First-principles data

Formula & Space group & System & Method & Remark & Surface energy [J/m2] \\
\hline
Hf2TcPd & Fm-3m & (110) surface & r2SCAN+rVV10 & - & 2.29 \\
Au2Th2Ba & I4/mmm & (0 0 1) slab & r2SCAN & - & 0.71 \\
AlSc2Si2 & P4/mbm & (1 1 0) slab & r2SCAN & - & 1.46 \\
PdY & Cmcm & (0 1 0) slab & r2SCAN & - & 1.04 \\
PbPd2Ba2 & C2/c & (1 0 0) slab & r2SCAN & - & 0.52 \\
Bi2O3 & P-3m1 & (10-11) surface & r2SCAN+rVV10 & perhaps lowered by a distortion & 0.39 \\
TaReO6 & C2 & (011) surface & r2SCAN+rVV10 & - & 1.02 \\
TlCsF2 & P21/m & (2 0 -1) slab & r2SCAN+rVV10 & - & 0.24 \\
SnBaF6 & R-3m & (11-20) slab & r2SCAN & - & 0.27 \\
AcPaO4 & R-3m & (10-17) surface & r2SCAN+rVV10 & - & 1.09 \\
ScSeS & Immm & (0 0 1) slab & PBE & perhaps lowered by a distortion & 0.37 \\
Ni2CsS2 & I4/mmm & (1 0 1) slab & PBE & - & 0.20 \\
Co4W2Rb3As6 & I4/mmm & (0 0 1) slab, different cut, spin-unpolarized & r2SCAN & - & 0.64 \\
PtBe & Cmcm & (021) surface & PBE & - & 1.67 \\
RhSm2Si2 & C2/m & (2 0 -1) slab & r2SCAN & - & 0.94 \\
cubic double perovskite WMgPb2O6 & - & (3 1 1) slab & r2SCAN & perhaps lowered by a distortion & 0.79 \\